| Crystal | Symmetry | Theory | Remark | Magnetic moment [μB per atom] |
|---|---|---|---|---|
| Be2SiS4 | I-4 | r2SCAN | - | 0.00 |
| PbSbO3Cl | R-3 | HSE06+D3 | - | 0.00 |
| NaVF6 | R-3 | r2SCAN | - | 0.00 |
| TlSbO2 | P21/m | r²SCAN+rVV10 | - | 0.00 |
| AcIr2B2 | Fddd | PBE | - | 0.00 |
| CsYNi4As4 | P4/nmm | r2SCAN | - | 0.00 |
| LiNb3O4 | P-4m2 | r2SCAN | the magnetic order is undecided | 0.00 |
| CsPt2Si2 | I4/mmm | PBE | - | 0.00 |
| TlAlSi2As4 | C2/m | r²SCAN+rVV10 | - | 0.00 |
| LaAu | Cmcm | r2SCAN | - | 0.00 |
| Zr3Cu4Si4 | Immm | r2SCAN | - | 0.00 |
| YRu2 | Fd-3m | r2SCAN | the magnetic order is undecided | 0.12 |
| Sr3V2O8 | R-3m | r²SCAN+rVV10 | - | 0.00 |
| ThNBr | P4/nmm | r²SCAN+D4 | - | 0.00 |
| Mg3NF3 | Pm-3m | r2SCAN | - | 0.00 |
| LuPt2Si2 | I4/mmm | r²SCAN+rVV10 | - | 0.00 |
| CsAlTiO4 | F-43m | r2SCAN | - | 0.00 |
| La3ThON3 | Pm-3m | r2SCAN | - | 0.00 |
| Ag2Au3S5 | C2/m | r2SCAN | - | 0.00 |
| ScZr2Po6 | P-31m | r²SCAN+rVV10 | - | 0.00 |
| SrS2 | I4/mcm | r²SCAN+rVV10 | - | 0.00 |
| spinel Y2MgSe4 | - | r2SCAN | - | 0.00 |
| LiTl2InCl6 | Fm-3m | r²SCAN+rVV10 | - | 0.00 |
| CsRh2TlPb5 | Cmmm | PBE | - | 0.00 |